La2HfVN5 (010) [Cmc21], outermost layer N, subsurface N
functional: DFT-r2SCAN
outer atoms move out from slab middle (N): -0.29 Å

W2MnB2 (110) [P4/mbm], outermost layer half a layer of B, subsurface W
functional: DFT-r2SCAN
work function: 4.67 eV

Ge0.738Ti0.262O2 [P42/mnm], disordered solid solution
functional: DFT-HSE06
calculated band gap: 3.55 eV

C9H7AgN2 [P21], S on N's site, site 2a at 0.02 0.51 0.29
functional: r2SCAN+rVV10 with HSE06 band edges
transition level above valence band (+1/0): 1.88 eV
transition level below conduction band (+1/0): 1.89 eV
transition level above valence band (0/-1): 3.42 eV
transition level below conduction band (0/-1): 0.35 eV